{"formula": "FeNiPt4 intermetallic", "sg": "Cmmm", "xc": "r²SCAN", "mean Bader basin volume (Fe) [Å³]": 9.2, "mean Bader basin volume (Ni) [Å³]": 10.0, "mean Bader basin volume (Pt) [Å³]": 16.4}